{"formula": "wurtzite GaN with La on 8.33% of the cation sites", "case": "(0001) film at +2% biaxial strain, one quasi-random Ga44La4N48 cell", "xc": "r2SCAN+rVV10", "remark": "this method missed its lab check", "basal-plane high-frequency permittivity ε∞,11, 3 ∥ c": 5.99, "optical dielectric constant along the c-axis": 5.97}
{"formula": "w-Al0.83Sc0.17N:In with In at 8.33% of cation sites", "case": "0 GPa, Al36Sc8In4N48 quasirandom supercell, single configuration", "xc": "GGA-PBEsol", "remark": "the same calculation in r2SCAN+rVV10 missed its lab check", "basal-plane high-frequency permittivity ε∞,11, 3 ∥ c": 5.19, "optical dielectric constant along the c-axis": 5.47}